DFT results

Crystal; Symmetry; Case; Functional; Remark; Formation energy [eV]
rhombohedral ordered Hf0.5Ti0.5C; R-3m; neutral Vac(C), 28 atoms per supercell, pure elements as reference; r2SCAN; -; 1.26
2Ha-TaSe2; -; neutral O(i), Ta-rich environment, 24 atoms per supercell; r2SCAN; doubtful: it includes the strain energy of another functional's geometry; -1.30
orthorhombic Fe4O3F5; Amm2; neutral Vac(O) (site 2 of 3), 24 atoms per supercell, pure elements as reference; PBE; -; 3.17
rhombohedral B6As; R-3m; neutral Vac(As), As-rich environment, 56 atoms per supercell; PBEsol; -; 5.77
tetragonal Hf2Pd; I4/mmm; neutral Pd(Hf), Hf-rich environment, 27 atoms per supercell; PBEsol; -; 2.05
rhombohedral ordered Mg0.5Cd0.5S; R-3m; neutral Vac(S), 28 atoms per supercell, pure elements as reference; LDA; doubtful: it includes the strain energy of another functional's geometry; 3.11
InGa3Se2S2; P3m1; neutral Se-on-S antisite (next to 3 In), 32-atom cell, from the pure elements; MACE-MPA-0+D3(BJ) (machine-learned potential); -; 0.25
trigonal AuCu2I3; P3m1; neutral Vac(I) (site 3 of 6), 36 atoms per supercell, pure elements as reference; LDA; doubtful: it includes the strain energy of another functional's geometry; 3.57